{"formula": "diamond cubic Si", "sg": "Fd-3m", "case": "interstitial Zr, charge 0, spin 1, about C3v symmetry, nucleus: Si with 4 Si at 2.31 to 2.49 Å and 1 Zr at 2.48 Å, 2.48 Å from the atom with the most spin", "xc": "HSE06 hybrid DFT", "remark": "the ground state is unsure; not fully relaxed", "net unpaired spin inside the atomic Voronoi polyhedron [electrons]": 0.038, "s-projected spin magnetization within the atom's PAW sphere [electrons]": -0.002, "atomic p spin population ρ_p (PAW sphere) [electrons]": -0.004, "d-projected spin magnetization within the atom's PAW sphere [electrons]": 0.007}